Q: What does DFT-r2SCAN give for Cu$_{12}$AlTi$_{3}$ (Fmm2)?
A: The average DOS within approximately ±0.4 eV of the Fermi level is 0.470 states/eV per atom and the energy relative to the composition-weighted average of TiCu$_{3}$ and AlCu$_{3}$ in their Pmmn forms is 15.61 meV/atom.

Task: estimate the DFT (LDA) result for Ni$_{5}$Si$_{2}$ (Cccm).
Answer: average DOS within approximately ±0.4 eV of the Fermi level 0.607 states/eV per atom

Q: What does BEEF-vdW give for a neutral Br-on-Ir antisite in K2IrBr6 (C2/m) (36-atom cell)?
A: The average DOS within approximately ±0.4 eV of the Fermi level is 0.512 states/eV per atom, the spin polarization around the Fermi energy is -13.77 % and the maximum site-projected spin moment is 0.352 Bohr magnetons.

Q: What does DFT-r2SCAN give for B at the N position (4-fold site) in Hf$_{4}$N$_{5}$ (I4/m) (1 of 20 replaced)?
A: The average DOS within approximately ±0.4 eV of the Fermi level is 0.176 states/eV per atom.

Task: estimate the DFT (LDA) result for Pb at the Al position in AlCuY (P31m) (1 of 9 replaced).
Answer: average DOS within approximately ±0.4 eV of the Fermi level 0.570 states/eV per atom

Task: estimate the BEEF-vdW result for W at the Mo position (site 2 of 2) in Mo$_{3}$K$_{2}$As$_{3}$ (P$\bar{6}$m2) (1 of 12 replaced).
Answer: average DOS within approximately ±0.4 eV of the Fermi level 0.542 states/eV per atom

Q: What does DFT-PBEsol give for VTiGe (Pnma)?
A: The average DOS within approximately ±0.4 eV of the Fermi level is 0.665 states/eV per atom.

Task: estimate the DFT-r2SCAN result for the neutral Co vacancy (site 2 of 3) in Al$_{7}$Ni$_{4}$Co$_{3}$ (Pm) (28-site supercell).
Answer: average DOS within approximately ±0.4 eV of the Fermi level 0.494 states/eV per atom

Task: estimate the DFT-r2SCAN result for Sr at the U position (18-fold site) in Co$_{4}$UB (P6/mmm) (1 of 6 replaced) (remark: doubtful).
Answer: average DOS within approximately ±0.4 eV of the Fermi level 0.862 states/eV per atom, spin polarization around the Fermi energy -54.51 %, total magnetic moment per cell 11.96 Bohr magnetons and maximum site-projected spin moment 2.304 Bohr magnetons

Task: estimate the sX-LDA result for TiCu2Al (Fm-3m).
Answer: average DOS within approximately ±0.4 eV of the Fermi level 0.355 states/eV per atom

Q: What does DFT-r2SCAN give for In at the Ir position in pyrochlore iridate Ir$_{2}$Y$_{2}$O$_{7}$ (1 of 8 replaced)?
A: The average DOS within approximately ±0.4 eV of the Fermi level is 0.413 states/eV per atom.

Task: estimate the DFT-HSE06 result for NiIn$_{2}$Co$_{5}$ (Cm).
Answer: average DOS within approximately ±0.4 eV of the Fermi level 0.258 states/eV per atom, spin polarization around the Fermi energy -23.59 % and maximum site-projected spin moment 2.344 Bohr magnetons

Task: estimate the DFT-PBEsol result for neutral Ni on the Ga site (4-fold site) in Ga$_{2}$NiPtSr (P4/nmm) (30-site supercell).
Answer: average DOS within approximately ±0.4 eV of the Fermi level 0.551 states/eV per atom

Task: estimate the DFT-PBEsol result for Zr at the Nb position (7-fold site) in Nb$_{2}$B$_{3}$ (Cmcm) (with 25% zirconium).
Answer: average DOS within approximately ±0.4 eV of the Fermi level 0.264 states/eV per atom

Q: What does DFT-HSE06 give for Ir at the Ru position in L12 Ru$_{3}$Nb (Pm$\bar{3}$m) (1 of 24 replaced)?
A: The average DOS within approximately ±0.4 eV of the Fermi level is 0.824 states/eV per atom.

Task: estimate the mBEEF result for AlCuPd$_{2}$ (Pmmm).
Answer: average DOS within approximately ±0.4 eV of the Fermi level 0.276 states/eV per atom

Task: estimate the DFT (LDA) result for a neutral La vacancy in CaLa2Si2 (P4/mbm) (30-atom cell).
Answer: average DOS within approximately ±0.4 eV of the Fermi level 0.681 states/eV per atom

Task: estimate the DFT-HSE06 result for Se at the As position in ordered ScAs$_{0.5}$Sb$_{0.5}$ (P4/mmm) (1 of 8 replaced).
Answer: average DOS within approximately ±0.4 eV of the Fermi level 0.136 states/eV per atom

Task: estimate the r2SCAN+rVV10 result for Fe at the Co position in Co$_{2}$Ta$_{9}$S$_{6}$ (P$\bar{6}$2m) (1 of 4 replaced).
Answer: average DOS within approximately ±0.4 eV of the Fermi level 0.491 states/eV per atom

Q: What does r2SCAN+SOC give for Al at the Mg position (12-fold site) in Zn$_{4}$Mg$_{6}$Sr (P$\bar{6}$m2) (1 of 18 replaced)?
A: The average DOS within approximately ±0.4 eV of the Fermi level is 0.339 states/eV per atom.

Task: estimate the HSE12s result for Al at the Ga position (next to 6 Ga, 3 Rh, 4 Ru and 1 Sc) in Ga$_{4}$RhRu$_{2}$Sc (R$\bar{3}$m) (1 of 16 replaced).
Answer: average DOS within approximately ±0.4 eV of the Fermi level 0.232 states/eV per atom

Task: estimate the DFT-PBEsol result for RuAsO$_{4}$ (I4$_{1}$md).
Answer: average DOS within approximately ±0.4 eV of the Fermi level 0.394 states/eV per atom

Task: estimate the DFT-r2SCAN result for Ga at the B position in Pt$_{6}$Sr$_{2}$BSb (R$\bar{3}$m) (1 of 4 replaced).
Answer: average DOS within approximately ±0.4 eV of the Fermi level 0.413 states/eV per atom

Task: estimate the DFT-r2SCAN result for Ni$_{2}$Y$_{5}$As (Fmmm).
Answer: average DOS within approximately ±0.4 eV of the Fermi level 0.815 states/eV per atom

Task: estimate the r2SCAN+SOC result for a neutral H interstitial defect in Ni$_{3}$Pt$_{4}$CoSi$_{4}$ (Pm) (24-site supercell).
Answer: average DOS within approximately ±0.4 eV of the Fermi level 0.247 states/eV per atom

Task: estimate the HSEsol result for K at the Ba position in Bi$_{3}$PtBa (P1) (1 of 6 replaced).
Answer: average DOS within approximately ±0.4 eV of the Fermi level 0.400 states/eV per atom

Q: What does DFT-PBEsol give for Co at the Pt position (5-fold site) in Pt$_{2}$GdSi$_{2}$ (P4/nmm) (with 25% cobalt)?
A: The average DOS within approximately ±0.4 eV of the Fermi level is 0.571 states/eV per atom, the spin polarization around the Fermi energy is -9.89 %, the total magnetic moment per cell is 14.18 Bohr magnetons and the maximum site-projected spin moment is 6.996 Bohr magnetons.

Task: estimate the DFT-r2SCAN result for Sn$_{2}$Mg$_{2}$Sr (Cmme).
Answer: average DOS within approximately ±0.4 eV of the Fermi level 0.191 states/eV per atom

Q: What does optPBE-vdW give for vanadium at the Nb position in Cu$_{2}$Ni$_{9}$Nb (P4/mmm) (1 of 4 replaced)?
A: The average DOS within approximately ±0.4 eV of the Fermi level is 1.173 states/eV per atom, the spin polarization around the Fermi energy is -31.30 %, the total magnetic moment per cell is 10.26 Bohr magnetons and the maximum site-projected spin moment is 0.516 Bohr magnetons.

Task: estimate the DFT-HSE06 result for Al substituting for Si (next to 4 Hf, 4 Nb and 1 Zr) in HfZrNb2Si2 (I4mm) (1 in 10).
Answer: average DOS within approximately ±0.4 eV of the Fermi level 0.433 states/eV per atom

Q: What does DFT-PBEsol give for WSi7C8 (Pm)?
A: The average DOS within approximately ±0.4 eV of the Fermi level is 0.173 states/eV per atom.

Q: What does r2SCAN+SOC give for Nb$_{3}$Ti$_{5}$CN$_{7}$ (Cm)?
A: The average DOS within approximately ±0.4 eV of the Fermi level is 0.401 states/eV per atom.